Calculated properties

compound, space group, case, method, remark, result
"InMe3 adsorbed on θ-TaN(0001), with a full layer of NH in the places of the next N", -, 1.12 intact molecules per nm², r2SCAN+rVV10, an idealized termination, "E_def,surf 0.10 eV; adsorbate strain energy (distortion/interaction analysis) 0.10 eV; interaction energy of the deformed adsorbate and surface -0.93 eV; ΔEc,nl on adsorption (nonlocal dispersion term) -0.47 eV"
O at the asymmetric 35.4° grain boundary (1 -4 1)/(-11 -4 5) (Σ27) in fcc Cu, -, "lowest arrangement found, 4.92 solute atoms per nm²", r2SCAN + Landauer transport, this method missed its lab check on pure metals' clean boundaries; the solute changed the boundary's structure; a lower structure may exist, change in specific resistance relative to the clean grain boundary 0.58 fΩ m²; resistance–area product (RA) 0.746 fΩ m²; mean electron reflectance 45.8 %; Landauer G/A 0.6132 ×10¹⁵ S/m²
non-crystalline InGaZnO4, -, "In atom (bonded to 5 O; 3.07 Å from the defect) at interstitial H (charge -1; as H on metal; nearest metals In at 1.8 Å, In at 2.0 Å, Ga at 3.0 Å, Ga at 3.0 Å and In at 3.1 Å)", r2SCAN, "not checked against measurements; a learned potential made the glass; usually not the lowest form at this charge; includes a lasting rearrangement of the glass; without the cell's charged background, about 0.2 eV higher per unit of positive charge; with the core hole its sign may differ", initial-state chemical shift of the In 1s binding energy from its mean in the defect-free film -0.01 eV; change in the atom's initial-state In 1s binding energy on introducing the defect -0.08 eV
"As-substituted Si3Ge (P-4m2, 3.12% of Ge atoms replaced, dopant density 3.8×10²⁰ cm⁻³)", -, "ordered alloy phase, periodic dopants in the neutral charge state, undoped r2SCAN lattice vectors, spin-orbit effects omitted", r2SCAN, the same calculation in HSE06 missed its lab check, "electron optical mass parallel to c for the rigid-band host at equal carrier concentration 0.362 m_e; optical effective mass for E ⊥ c (pure host, rigid bands, equal electron count) 0.479 m_e"
"polar orthorhombic (Pca21) HfO2 with 75% Zr on the cation sites, the dopants filling adjacent cation planes in turn, normal to the a axis", -, "σ = 0, Zr24Hf8O64 supercell", HSE06, -, mean static dielectric constant at fixed strain 23.7; static relative permittivity εr along the long axis a at constant strain 20.3; clamped static relative permittivity along b 25.7; static dielectric constant along the polar c axis at fixed strain 25.1
"TaC/o-HfO2/TaC stack in short circuit ((001)-oriented Pca2_1 film, Ta-terminated (111) electrodes)", -, "monodomain film of 8 cation layers, rocksalt TaC electrodes strained to the film lattice, sharp interfaces, P relative to cubic fluorite", HSE06 band edges on the r2SCAN+rVV10 line-up, this method missed its lab check, electron barrier height for polarization directed away from the interface 1.81 eV; Schottky barrier for electrons ΦBn (P toward the contact) 2.43 eV; p-type Schottky barrier with polarisation pointing away from the interface 4.36 eV; hole Schottky barrier height with polarization pointing toward the interface 3.74 eV
"In-Ga-Zn oxide (amorphous, 2:3:1 metal atomic ratio)", -, "O atom (of a hydroxyl; neighbours Ga at 1.88 Å (which has 5 O), In at 2.21 Å (6 O); H at 0.971 Å; 0.97 Å from the defect) at interstitial H (charge +1; as a hydroxyl; nearest metals Ga at 2.4 Å, In at 2.4 Å, Zn at 2.5 Å, Ga at 2.6 Å and Ga at 2.9 Å)", HSE06 on r2SCAN geometries, "such values missed their lab check; a learned potential made the glass; the sign means little, as η is near 1", oxygen-17 quadrupolar coupling C_Q 7.04 MHz; EFG asymmetry parameter η 0.82
individual H2O molecule on an unsupported graphene monolayer containing a single-ring six-vacancy cluster with 6 O_C substitutions on its rim, -, -, r2SCAN+rVV10, r2SCAN+rVV10 missed its lab check on the few such cases measured; only a gas that has settled in a well meets a barrier, ΔE (free gas → permeation TS) -0.085 eV
non-crystalline In-Zn oxide of metal composition In:Zn = 1:2, -, "In atom (bonded to 5 O; to 6 O without the defect; 3.66 Å from the defect) at an O vacancy holding two H (charge +2; as one H on metal and a hydroxyl; the missing O was bonded to 2 In and 2 Zn; nearest metals Zn at 1.9 Å, In at 2.0 Å, In at 2.3 Å, Zn at 3.0 Å and Zn at 3.5 Å)", r2SCAN, "not checked against measurements; a learned potential made the glass; without the cell's charged background, about 0.2 eV higher per unit of positive charge; with the core hole its sign may differ", initial-state chemical shift of the In 1s binding energy from its mean in the defect-free film 0.38 eV; change in the atom's initial-state In 1s binding energy on introducing the defect 0.22 eV
gas-phase DI channel e⁻ + TeOBr → 2e⁻ + TeBr⁺ + O, -, -, B2GP-PLYP-D3(BJ)//ωB97X-D3(BJ), not checked against measurements, thermochemical threshold at 0 K 12.09 eV
"In-Ga-Zn oxide (amorphous, 3:1:2 metal atomic ratio)", -, "Zn atom (bonded to 4 O; 3.16 Å from the defect) at interstitial H (charge +1; as a hydroxyl; nearest metals In at 2.6 Å, In at 2.6 Å, In at 2.7 Å, Ga at 2.8 Å and Ga at 2.9 Å)", LAK on r2SCAN geometries, such values missed their lab check; a learned potential made the glass, electric quadrupole interaction constant C_Q(⁶⁷Zn) 27.4 MHz
sapphire (alumina), -, Pt interstitial defect (Pt_i), r2SCAN, this charge state isn't settled, nearest-neighbor Pt-O distance (charge state +4) 1.98 Å; nearest-neighbor Pt-O distance (charge state +3) 2.00 Å; nearest-neighbor Pt-O distance (charge state +2) 2.13 Å; nearest-neighbor Pt-O distance (charge state +1) 2.03 Å; nearest-neighbor Pt-O distance (charge state 0) 1.96 Å; nearest-neighbor Pt-Al distance (charge state -2) 2.23 Å
"dried amorphous SiO2, with strained, exposed Si and 1.4 free OH per nm²", -, "O atom (bonded to S) of intact adsorbed MeSO3H, coverage 0.69 per nm²", HSE06 ΔSCF on r2SCAN+rVV10 geometries, "its lab check passed, but had no case like this; one small patch, and a learned potential made the glass; the surface is metastable, as it has a lower form; at best metastable, as a reacted form is lower", "O 1s binding energy (referenced to the vacuum level of the adsorbate-free surface, calibrated to one measured line) 539.02 eV; binding energy offset of the oxygen 1s photoemission peak from the substrate's own peak 0.86 eV"
wurtzite-structure AlN, -, "(0001) film, -1% epitaxial strain", r2SCAN+rVV10, not checked against measurements, a-axis lattice parameter 3.073 Å; c lattice parameter 4.999 Å
gas-phase reaction Si(CH3)3(OCH(CH2N(CH3)2)(CH3)) → Si(CH3)3(OCHCH3) + CH3N(CH2)CH3, -, -, r2SCAN-D4//PBE0-D3(BJ), not checked against measurements, enthalpy of reaction at 298 K 285.7 kJ/mol
"P–Cd pair (neutral atoms, isolated)", -, "lowest state found, E(AB) − E(A) − E(B)", scalar-relativistic CCSD(T), not checked against measurements, E_int at R = 1.3 Å 30.67 eV; E_int at R = 1.4 Å 20.53 eV; E_int at R = 1.5 Å 13.75 eV; E_int at R = 1.6 Å 9.094 eV; E_int at R = 2 Å 1.433 eV; E_int at R = 2.2 Å 0.596 eV
α-titanium, -, "Mo–vacancy pair moving on the Ti sublattice, path: the lowest for long-range travel", RPBE, a rival form or path lies close; the same calculation in PBEsol missed its lab check, "lowest eigenvalue of the saddle-point elastic dipole tensor relative to the orientation-averaged ground state (positive for lattice expansion) -2.9 eV; middle principal value of the elastic dipole difference between the transition state and the orientational average of the ground state, positive for expansion -2.3 eV; ΔP_max, largest principal elastic dipole of the transition state after subtracting the orientation-averaged ground-state dipole (positive for dilatation of the crystal) 2.1 eV"
step in which adsorbed CH2CHCHCH2O and adsorbed O react to give adsorbed CH2CHCHCHO and adsorbed OH on Ir(211), -, -, RPBE//rev-vdW-DF2, not checked against measurements, energy of reaction with all species adsorbed separately -0.32 eV
gas-phase dissociative electron attachment e⁻ + SiCpCl2 → SiCl2⁻ + Cp, -, -, CCSD(T)//ωB97X-D3(BJ), not checked against measurements, thermochemical threshold at 0 K 0.14 eV
clean W(110), -, "reaction CH3S* → CH3* + S* at a full inhibitor layer of methanethiol (bound by MeSH → CH3S* + ½ H2; 8.1 per nm²), 1.48 nm² supercell", transition-state theory on rev-vdW-DF2//r2SCAN+rVV10, r2SCAN+rVV10 missed its lab check on layers' densities and losses; a higher saddle may lie on the way; other bonds change too, "forward Arrhenius activation energy at 250 °C 0.79 eV; base-10 logarithm of the forward rate constant in s⁻¹ at 250 °C 5.5; log10 of the site-normalized forward reaction rate in s⁻¹ at 250 °C, treating the reaction as irreversible 5.5"
tantalum disilicide (TaSi2), P6222, Mg replacing Ta (MgTa), PBEsol on r2SCAN geometries, not checked against measurements, solution energy of Mg relative to bulk Mg and bulk Ta 2.64 eV
gallium nitride (GaN), P63mc, "Cu_i at the (10-10) IDB*, charge state +1", r2SCAN, not checked against measurements, "defect–fault interaction energy at the energetically preferred fault site, negative if attractive -1.018 eV"
Ag grown pseudomorphically on Nb(110), -, 3-monolayer film, r2SCAN+rVV10, -, "WF 4.38 eV; shortest adlayer–Nb(substrate) interatomic distance, first adlayer 2.88 Å; Bader charge per atom in the first layer -0.28 e; unsigned Hirshfeld spin moment per atom in the outermost layer 0.00 Bohr magnetons; surface-layer d-band centre with respect to the Fermi level -4.32 eV"
Sn on Ga's site near the interface of amorphous Al2O3 on amorphous InGa3Zn2O8, -, 6.3 Å into the amorphous InGa3Zn2O8 from interface 1, r2SCAN, one site in one model; shallow levels aren't counted, stable charge state across the a-InGa3Zn2O8 band gap 1 e
"HfO2:Tb (Pca2₁, 12.5% cation-site substitution, 3.12% of O sites vacant for charge balance)", -, "fully relaxed, single Hf28Tb4O62 SQS", PBEsol, not checked against measurements, a-axis lattice parameter 5.247 Å; b-axis lattice constant 5.060 Å; c lattice parameter 5.111 Å
clean Al(111), -, "O atom (in MoO2; bonded to Mo, and to 2 Al of the surface; one of 2 alike) of the adsorbed product of the step MoO2Cl* → MoO2* + Cl* (earlier: MoO2Cl2 dissociates at its bond to Cl), adsorbate coverage of 0.91 per nm²", RPBE ΔSCF on r2SCAN+rVV10 geometries, "its lab check passed, but had no case like this; the product may have lower forms", O 1s core-electron binding energy (CEBE) from EF on a scale anchored to one measured line 530.12 eV
"Xe–W pair (neutral atoms, isolated)", -, "lowest state found, E(AB) − E(A) − E(B)", scalar-relativistic ωB97M-V, "not checked against measurements; lacks spin-orbit coupling, which matters here", E_int at R = 3.25 Å 0.049 eV
W at the coincidence interface of Mo(110) with bcc Ta(110), -, "one solute atom per 0.63 nm², matched at 9:8 surface cells, rotated by 19.5°, Ta strained by 1.1% and 1.1%", RPBE, "the same calculation in r2SCAN missed its lab check; an idealized interface, with no sites tried inside the Ta; an atom of the conductor has entered the other material", "Rice-Wang change in work of separation per solute atom, solute on the Mo fracture surface (negative if embrittling) 0.00 eV"
gaseous PH2(CF3), -, -, PBE0-D3(BJ), -, d_P-H (central atom-ligand bond) 1.417 Å; d_P-C (central atom-ligand bond) 1.882 Å; intrinsic atomic orbital charge on the central P 0.16 e; Bader charge of the central P atom 1.55 e
cubic yttrium oxide, -, "oxygen divacancy (VO–VO), most stable geometry for each charge state", HSE06, the supercell may bias an open shell's anisotropy; not checked against measurements, "ΔEf (q = +1, EF = E_VBM) at a hydrostatic volume change ΔV/V0 = -1.5% 18 meV; ΔEf (q = +1, EF = E_VBM) at a hydrostatic volume change ΔV/V0 = +1.5% -30 meV; formation energy relative to the unstrained crystal at -2% biaxial strain in the (001) plane, most stable orientation, defect charge +1, Fermi energy at the valence band edge -6 meV; formation energy relative to the unstrained crystal at +2% biaxial strain in the (001) plane, most stable orientation, defect charge +1, Fermi energy at the valence band edge -45 meV; formation enthalpy change of the defect in charge state +1 with uniaxial loading along [110] to -1% strain, preferred orientation, Fermi energy at the valence-band edge -21 meV; formation enthalpy change of the defect in charge state +1 with uniaxial loading along [110] to +1% strain, preferred orientation, Fermi energy at the valence-band edge -14 meV"
interstitial H atom near the interface of Al0.25Ga0.75N strained in-plane to GaN(0001), -, "0.1 Å into the Al0.25Ga0.75N from interface 2, the N face, (000-1), of GaN against Al0.25Ga0.75N, bonded to 1 Ga + 1 N at charge +1, bonded to 1 Al + 2 Ga at charge -1", TASK, one site in one model; a metastable level in HSE06; the same calculation in HSE06 missed its lab check, "trap energy ET − EV for the 0/-1 transition, with respect to the GaN valence band 1.34 eV"
YMgTl, P-62m, r2SCAN structure, r2SCAN with spin–orbit coupling, -, "resistivity–mean free path product for transport along a, constant-λ approximation 199 ×10⁻¹⁶ Ω m²; product of bulk resistivity and electron mean free path for current along c, with constant mean free path 86.5 ×10⁻¹⁶ Ω m²; product of bulk resistivity and electron mean free path ρ0λ (constant λ, conductivity averaged over directions) 139 ×10⁻¹⁶ Ω m²"